When NdB3O6 [C2/c] is calculated with PBEsol, the net magnetic moment μ is 0.30 μB per atom. When nickel-site zinc (ZnNi) in PtNiCu2 [I4/mmm] (sublattice concentration 1/8) is calculated with r2SCAN+rVV10 (remark: doubtful: it includes the strain energy of another functional's geometry), the ΔE_sub is -1.09 eV. When K2H2FeOF5 [C2/c] is calculated with PBEsol, the highest spin moment of any atom is 4.013 μ_B. We ran HSE06 on zinc-site gallium (GaZn) in YSc2Pd4Zn [R-3m] (sublattice concentration 1/4) and found that its ΔE_sub is -0.36 eV. We ran HSE12s on the (100) surface of Ni2ZrGe2 [I4/mmm] (5.7 Å film) and found that its computed electronic band gap is 0.00 eV. When the (11-20) surface of Ba4Rh2AuZn [P-6m2] (9.0 Å film) is calculated with PBEsol, the work function Φ is 2.66 eV. When a neutral Nb vacancy (8-fold site) in Nb6WRh [I4/mmm] (32-atom cell, from the pure elements) is calculated with BEEF-vdW (remark: doubtful: it includes the strain energy of another functional's geometry), the formation energy is 3.13 eV. When the NbCuTe2 (001) surface [P21/m] (6.9 Å thick) is calculated with r2SCAN+SOC, the work function Φ is 4.28 eV. We ran r2SCAN on a neutral antimony vacancy (VSb) in Pt2BiSb [P-6m2] (vs. pure elements, 32 atoms/cell) and found that its formation energy is 1.55 eV. We ran PBEsol on HfCu2 [P6/mmm] and found that its D(E) averaged from about 0.4 eV below to about 0.4 eV above E_F is 0.526 states/eV per atom. We ran r2SCAN on InGa5NP4As [R3] and found that its formation enthalpy is -0.40 eV atom⁻¹. We ran PBEsol on tin-site silicon (SiSn) in NpIrSn [P-62m] (sublattice concentration 1/9) and found that its D(E) averaged from about 0.4 eV below to about 0.4 eV above E_F is 2.083 states/eV per atom, its spin polarization around the Fermi energy is 82.06 %, its net spin magnetization integrated over the cell is 30.14 μ_B and its highest spin moment of any atom is 3.282 μ_B. When the (0001) surface of Ba3RuN3 [P63/m] (10.9 Å film) is calculated with PBEsol, the electron affinity χ is 2.36 eV. We ran PBEsol on the SrAu2In (10-10) surface [P63/mmc] (8.3 Å thick) and found that its computed electronic band gap is 0.00 eV. We ran PBEsol on As substituting for S (site 1 of 4) in CdHgSSe [Cm] (1 in 8) (remark: doubtful) and found that its net spin magnetization integrated over the cell is 0.333 μ_B and its highest spin moment of any atom is 0.085 μ_B. When the Mn2Ga2Si (10-10) surface [P-3m1] (10.4 Å thick) is calculated with HSEsol, the net magnetic moment μ is 1.30 μB per atom. We ran r2SCAN on the Sr2Ca2SbBiO (100) surface [I4mm] (7.1 Å thick) and found that its computed electronic band gap is 0.00 eV. When sulfur-site germanium (GeS) in chalcopyrite CuAlS2 [I-42d] (sublattice concentration 1/16) is calculated with mBEEF (remark: doubtful), the net spin magnetization integrated over the cell is 0.222 μ_B and the highest spin moment of any atom is 0.052 μ_B. When Zr3Ag5 [P4/mmm] is calculated with HSE06, the D(E) averaged from about 0.2 eV below to about 0.2 eV above E_F is 0.441 states/eV per atom. We ran HSE06 on Pb6S5Te [C2/m] and found that its a-axis length is 7.413 Å, its lattice constant b is 12.91 Å, its c lattice constant is 7.429 Å, its density is 7.597 g/cm3, its average distance from each atom to its closest neighbor is 2.956 Å and its average distance d_avg from Te to the 6 nearest atoms is 3.164 Å. When phosphorus-site silicon (SiP) (next to 2 Al and 2 B) in Al3BP3As [Pmm2] (sublattice concentration 1/12) is calculated with HSE06, the ΔE_sub is 1.85 eV. When titanium-site bismuth (BiTi) in Ti6N2O [P-31m] (16.7% Bi-doped) is calculated with PBEsol+DMFT, the maximum dynamically screened moment of a d shell in the paramagnetic state is 0.098 μ_B and the largest instantaneous d-shell magnetic moment is 1.562 μ_B. We ran HISS on the CdZn2O3 (100) surface [I-4m2] (9.9 Å thick) and found that its IP is 6.93 eV. When PdPtGe [P3m1] is calculated with PBEsol, the D(E) averaged from about 0.2 eV below to about 0.2 eV above E_F is 0.328 states/eV per atom, the Hill shear modulus is 50.90 GPa, the Young's modulus E in the Hill approximation is 138.4 GPa, the c11 is 268.6 GPa, the c12 is 169.2 GPa and the c13 is 137.3 GPa. When In6GaPAs6 [Cm] is calculated with MS-B86bl, the computed energy gap between occupied and unoccupied states is 0.000 eV. We ran PBEsol on the Cs2SnHg2Te4 (010) surface [C2/m] (9.4 Å thick) and found that its surface energy γ is 0.24 J/m2. We ran optB88-vdW on sulfur-site bismuth (Bi(S)) in V2CS2 [R-3m] (sublattice concentration 1/14) (remark: doubtful: it includes the strain energy of another functional's geometry) and found that its ΔE_sub is 1.65 eV. We ran EAM (force field) on the TiAuAl (11-20) surface [P63/mmc] (4.4 Å thick) and found that its surface energy γ is 0.92 J/m2. When SrRh6SiAs3 [P-6m2] is calculated with r2SCAN, the D(E) averaged from about 0.4 eV below to about 0.4 eV above E_F is 0.431 states/eV per atom. We ran HSE06 on the Na2Cu2ZrS4 (010) surface [C2/m] (7.4 Å thick) and found that its electron affinity χ is 3.11 eV. When a neutral Se vacancy (next to 2 Al and 1 Ga) in a sheet of GaAlSe3 (60-atom cell) is calculated with HISS (remark: doubtful), the IP is 6.33 eV. When molybdenum-site iron (FeMo) (10-fold site) in WMoS2Te2 [Pmm2] (sublattice concentration 1/4) is calculated with HSE06, the computed widest band gap in the vicinity of the Fermi level is 0.874 eV and the computed energy gap between occupied and unoccupied states is 0.874 eV.